First-principles data

| compound | symmetry | system | functional | remark | result |
|---|---|---|---|---|---|
| BaPd2P2 | P4/mmm | r2SCAN structure | r2SCAN + spin-orbit coupling + Boltzmann transport with a constant mean free path | the same calculation in r2SCAN missed its lab check; so anisotropic that a polycrystal's value can lie far from the mean | apparent carrier concentration from the magnitude of the mean Hall coefficient at 295 K 3.46 ×10²² cm⁻³; μ_Hall/ℓ (T = 295 K, MFP ℓ in nm) 0.812 cm²/Vs |
| dissociation of adsorbed SiBr2Cl2 into SiBrCl2* and Br* on Si-terminated t-WSi2(112) (tetragonal) | - | - | RPBE//rev-vdW-DF2 | not checked against measurements | reaction energy at infinite separation of the adsorbed species -1.55 eV |
| rhombohedral ZnInGaO4 | R3m | Rh_Zn | r2SCAN with HSE06 band edges | less sure for a partly filled d or f shell; an unsure finite-size correction; the host's gap may be too narrow | (2+/3+) triple donor level above the valence band 0.83 eV; (2+/3+) triple donor level below the conduction band 2.19 eV |
| dissociation of adsorbed Mo(CH3C(O)CHC(CH2)O)(acac) into Mo(acac)* and CH3C(O)CHC(CH2)O* on Mo(321) | - | acac: acetylacetonate | harmonic transition-state theory on r2SCAN+rVV10//rev-vdW-DF2 | the same calculation in rev-vdW-DF2 missed its lab check on barriers; the barrier may be too low, as DFT didn't follow the whole path | log10 of the forward rate constant in s⁻¹ at 200 °C -4.6; log10 of the forward rate constant in s⁻¹ at 300 °C -1.4; log10 of the forward rate constant in s⁻¹ at 400 °C 0.9; log10(k_rev/s⁻¹) at 300 °C, per site at unit coverages -8.4 |
| the reaction N2* → 2 N* on Al-terminated θ-CuAl2(001) | - | - | r2SCAN+rVV10//rev-vdW-DF2 | the same calculation in rev-vdW-DF2 missed its lab check | transition-state energy referenced to the vapour-phase reactant 0.27 eV |
| beta-Si3N4 | - | Sc_Si, charge -1, atom: Si with 4 N at 1.66 to 1.75 Å, 3.0 Å from the defect | PBEsol ΔSCF on r2SCAN geometries | such values missed their lab check; the frozen core may make Si's shifts 10 to 20% too large | E_B(Si 2p) − E_B(Si 2p, perfect crystal) -0.84 eV |
| gas-phase ion-pair formation e⁻ + ZnEt(NHtBu) → ZnEt⁻ + NHtBu⁺ (rearranged) + e⁻ | - | - | B2GP-PLYP-D3(BJ)//ωB97X-D3(BJ) | not checked against measurements | thermochemical threshold at 0 K 7.52 eV |
| CH3CH(CH3)NC(CH3)(O)NCH(CH3)CH3* + O* → CH3CH(CH3)NC(CH3)(O)NC(CH3)CH3* + OH* step on the (0001) surface of Co | - | - | RPBE//rev-vdW-DF2 | - | E_a relative to separately adsorbed reactants 1.68 eV |
| orthorhombic NiSi | Pnma | Li_Ni | RPBE on r2SCAN geometries | not checked against measurements | dissolution energy of Li with elemental bulk Li and Ni as reference states 1.60 eV |
| wurtzite AlN with 8.33% Gd on the cation sublattice | - | film orientation (0001), +1% biaxial strain, single quasi-random Al44Gd4N48 supercell, lowest unconstrained path located for switching 48 formula units | r2SCAN+rVV10 | 4f levels left out | saddle-point volume per cation site 22.45 Å^3; axial ratio c/a at the transition state 1.582; theoretical VBM–CBM gap (at the transition state) 3.72 eV |
| a shorted capacitor of polar (Pca21) Hf0.5Zr0.5O2 (001) between W(110) electrodes | - | 8 cation planes thick, ordered alloy, bcc W strained to fit the film, abrupt single-domain model, polarization counted from cubic fluorite | r2SCAN+rVV10 | the same calculation in HSE06 missed its lab check | conduction-band offset from the electrode Fermi level (P away from the interface) 1.64 eV; electron barrier height for polarization directed toward the interface 1.91 eV; hole barrier height for polarization directed away from the interface 2.98 eV; hole SBH at the interface on the head side of the polarization vector 2.71 eV |
| the reaction Mo((CH3)3CN)2(NH2)* → Mo((CH3)3CN)2(NH)* + H* on Mo/N-terminated β-Mo2N(001) | - | - | optB88-vdW//rev-vdW-DF2 | the same calculation in rev-vdW-DF2 missed its lab check; the program warned about an electronic state | reaction barrier measured from the adsorbed reactant 1.19 eV |
| gaseous Mn(CO)3 | - | name: tricarbonylmanganese | binary-encounter-Bethe (BEB) theory on Hartree-Fock orbitals with an ωB97M-V threshold | not checked against measurements; Hartree-Fock's electronic state may differ from DFT's | total electron ionization cross section at 8 eV 0.207 Å²; total electron ionization cross section at 10 eV 0.685 Å²; total electron ionization cross section at 12 eV 1.10 Å²; total electron ionization cross section at 15 eV 1.64 Å²; total electron ionization cross section at 20 eV 3.06 Å²; total electron ionization cross section at 30 eV 6.25 Å² |
| amorphous In-Ga-Zn oxide (In:Ga:Zn = 4:1:1) | - | O atom (bonded to 2 In and 1 Ga; 2.82 Å from the defect) at an O vacancy holding one H (charge +1; as H on metal; the missing O was bonded to 4 In; nearest metals In at 2.0 Å, In at 2.3 Å, In at 2.6 Å, In at 2.6 Å and In at 3.5 Å) | r²SCAN | such values missed their lab check; a learned potential made the glass | oxygen-17 quadrupolar coupling C_Q 4.64 MHz; EFG asymmetry parameter η 0.70 |
| (Zn, Si) co-doped layered hexagonal AlN with 4.17% Zn and 4.17% Si on the cation sites, layers held flat | - | fully relaxed, single Al44Zn2Si2N48 SQS | r2SCAN+rVV10 | - | volume/cation 19.42 Å^3; ratio of lattice constants c/a 1.265 |
| orthorhombic KAu4Sn6 | Fddd | relaxed using the r2SCAN functional, a the shortest axis and c the longest | r2SCAN + spin-orbit coupling | - | ballistic-limit conductance per cross-sectional area, current crossing the (111) plane 0.296 ×10¹⁵ S/m² |
| the gas-phase reaction Mo(CO)5 + cyclo[NHSiH2NHSiH2] → MoH(cyclo[NSiH2NHSiH2])(CO)5 | - | second reactant: a molecular model of a silazane ring of two Si; surface modeled: silicon nitride | transition-state theory with Eckart tunneling on ωB97M-V//ωB97X-D3(BJ) | not checked against measurements; a structure keeps a stray imaginary mode | log10 of the high-pressure-limit rate constant (cm³ molecule⁻¹ s⁻¹) at 100 °C -25.6; log10 of the high-pressure-limit rate constant (cm³ molecule⁻¹ s⁻¹) at 200 °C -23.3; log10 of the high-pressure-limit rate constant (cm³ molecule⁻¹ s⁻¹) at 300 °C -21.8; log10 of the high-pressure-limit rate constant (cm³ molecule⁻¹ s⁻¹) at 400 °C -20.7 |
| rhombohedral GeTe | - | Fe_Ge, chemical potentials referenced to the elemental phases | r2SCAN+rVV10 with HSE06 band edges | not checked against measurements | midgap formation energy 0.61 eV; defect charge state q (E_F at midgap) 0.00 e |
| gaseous POBr | - | name: bromooxophosphorus | ωB97X-D3(BJ) | - | net Hirshfeld charge on the P atom 0.39 e; net Hirshfeld charge on the O atom -0.30 e; net Hirshfeld charge on the Br atom -0.09 e |
| an isolated pair of neutral As and Sb atoms | - | lowest electronic state found, the interaction energy over the bare nuclei's repulsion | scalar-relativistic r2SCAN | not checked against measurements | ratio of the interatomic potential to the unscreened nuclear Coulomb repulsion at 2.2 Å -0.000282 |
| an isolated pair of neutral Mg and Xe atoms | - | lowest electronic state found, spin-unrestricted | scalar-relativistic r2SCAN | - | net number of unpaired electrons at 0.6 Å 0.00; net number of unpaired electrons at 0.7 Å 0.00; net number of unpaired electrons at 0.8 Å 0.00; net number of unpaired electrons at 0.9 Å 0.00; net number of unpaired electrons at 1 Å 0.00; net number of unpaired electrons at 1.1 Å 0.00 |
| complex of one oxygen vacancy and 2 additional hydrogen atoms near the boundary between an amorphous Al2O3 film and bixbyite-phase In2O3(001) | - | located in bixbyite-type In2O3 at a distance of 0.0 Å from interface 1 | HSE06 | one site in one model | total spin moment in charge state +2 0.00 Bohr magnetons |
| amorphous In-Zn oxide (In:Zn = 1:2) | - | H atom (neighbours Zn at 1.74 Å (which has 4 O), Zn at 1.79 Å (4 O), In at 2.30 Å (6 O); nearest O at 2.24 and 2.36 Å) with the most spin in its sphere at interstitial H (charge 0; as H on metal; nearest metals Zn at 1.7 Å, Zn at 1.8 Å, In at 2.3 Å, In at 2.7 Å and Zn at 3.5 Å) | HSE06 on r2SCAN geometries | a learned potential made the glass; this form is never the stable one in HSE06 | s-orbital spin population in the atom's PAW sphere 0.228 electrons |
| aqueous cleavage of the Si-O bond of Si(CH3)2(OSi(CH3)3)-OSi(CH3)3 by OH⁻ | - | associative pathway, 3 additional explicit waters, etchant concentration 1 mol/L | r2SCAN-D4/SMD//B3LYP-D4 | this method missed its lab check; the change with temperature is unreliable | log₁₀(k_TST/s⁻¹) per bond (80 °C, [etchant] = 1 M) -2.3 |
| wurtzite AlN co-doped with Sr (4.17% of cation sites) and Ge (4.17% of cation sites) | - | fully relaxed, single Al44Sr2Ge2N48 SQS | r²SCAN | the same calculation in r2SCAN+rVV10 missed its lab check | in-plane optical dielectric constant (perpendicular to c) 4.35; ε_zz^∞ (z ∥ c) 4.51 |
| Al(CH3)3 on a clean GaSb(110) slab | - | non-dissociative adsorption, θ = 0.63 nm⁻² | ωB97M-V//r2SCAN+rVV10 | the same calculation in r2SCAN+rVV10 missed its lab check | binding energy relative to ½ Al2Me6(g) (negative = more stable than the free dimer) -0.58 eV |
| cubic CdS | F-43m | Cu_i | HSE06 + a hydrogenic model with r2SCAN's band mass | a lower state may be missing; less sure for a partly filled d or f shell; this method missed its lab check | (0/+) donor level above the valence band 2.08 eV; (0/+) donor level below the conduction band 0.03 eV |
| H-precovered 4H-SiC(000-1) surface with bilayer steps, bare only where the reaction needs open sites | - | reaction CH3Cl(g) → CH3* + Cl* (dissociative adsorption; CH3 goes to the C atom and Cl to the Si atom) at an atom of a step's edge and a top atom bonded to it (bare Si and bare C), 2.62 nm² slab cell | HSE06-D3(BJ)//r2SCAN+rVV10 with a ωB97M-V cluster correction | not checked against measurements | reactant adsorption energy (negative if bound) -0.64 eV; energy of reaction, from isolated reactants to product -4.22 eV |
| reaction Mo((CH3)3CN)(N(CH3)2)2* → Mo(N(CH3)2)2* + (CH3)3CN* on Si-terminated Mo3Si(110) | - | - | r2SCAN+rVV10//rev-vdW-DF2 | this method puts whole depositions too far uphill | reaction energy at infinite separation of the adsorbed species -0.61 eV |
| solid C8H12Si (SMILES C=C[Si](C=C)(C=C)C=C) | - | molecular crystal, space group Pbca, Z = 8 | rev-vdW-DF2 | - | density 1.041 g/cc; shortest lattice parameter 8.951 Å; intermediate unit cell dimension 9.715 Å; longest lattice parameter 19.997 Å; lowest non-acoustic phonon frequency at the Gamma point 13 cm-1 |
| cubic Sc3PbC | Pm-3m | crystal structure from r2SCAN | r2SCAN + Boltzmann transport with a constant mean free path | not checked against measurements | transverse orbital magnetoresistance ratio averaged over three axes for field times mean free path of 100 T nm 0.26 %; transverse orbital magnetoresistance ratio averaged over three axes for field times mean free path of 1000 T nm 11 %; orbital contribution to the longitudinal magnetoresistance at Bλ = 100 T nm, averaged over x, y and z 0.055 %; orbital contribution to the longitudinal magnetoresistance at Bλ = 1000 T nm, averaged over x, y and z 1.3 % |
| L10 CuAu | - | - | LAK | not checked against measurements; the lattice has imaginary phonons at 295 K in one or more functionals | spin-summed Fermi surface area 38.9 Å⁻²; average carrier speed at the Fermi level 13.0 ×10⁵ m/s; electronic density of states at the Fermi energy, N(E_F) 0.272 states/(eV atom) |